Simulation summary

## tetragonal Th4Si3S [I4/mmm, no. 139], (100)-oriented surface
r2SCAN results
r²SCAN adsorption energy E_ads of molecularly adsorbed NH3: -1.03 eV

## orthorhombic ordered In0.2Al0.8Sb [Imm2, no. 44], (100)-oriented surface
r2SCAN results
r²SCAN adsorption energy E_ads of molecularly adsorbed NH3: -1.50 eV

## rhombohedral Zr2TaFe8Al [R3m, no. 160], (0001)-oriented surface
r2SCAN results
r²SCAN adsorption energy E_ads of molecularly adsorbed NH3: -0.62 eV

## monoclinic TiOF (titanium(III) oxyfluoride) [P2_1/c, no. 14], (100)-oriented surface
r2SCAN results
r²SCAN adsorption energy E_ads of molecularly adsorbed NH3: -1.14 eV

## hexagonal Eu3Ge5 [P-62m, no. 189], (10-10)-oriented surface
r2SCAN results
r²SCAN adsorption energy E_ads of molecularly adsorbed NH3: -1.00 eV

## CaCu6Ga6 [Immm], (010) surface
r2SCAN results
r²SCAN adsorption energy E_ads of molecularly adsorbed NH3: -0.81 eV

## Eu3CdO [Pm-3m], (100) surface
r2SCAN results
r²SCAN adsorption energy E_ads of molecularly adsorbed NH3: -0.56 eV

## Th5Ge4Se [Immm], (010) surface
r2SCAN results
r²SCAN adsorption energy E_ads of molecularly adsorbed NH3: -1.13 eV